{"formula": "an O vacancy near the interface of amorphous Al2O3 on amorphous SiO2", "case": "4.4 Å into the amorphous Al2O3 from interface 1, at a site bonded to 3 Al", "xc": "HSE06", "remark": "one site in one model; one charge is only metastable; the glass itself may hold the carrier; this method missed its lab check", "0/-1 CTL referenced to the VBM of amorphous Al2O3 [eV]": 5.45, "CTL (0/-1) depth below the a-Al2O3 CBM [eV]": -0.01, "0/-1 CTL referenced to the VBM of amorphous SiO2 [eV]": 5.97, "CTL (0/-1) depth below the a-SiO2 CBM [eV]": 1.50}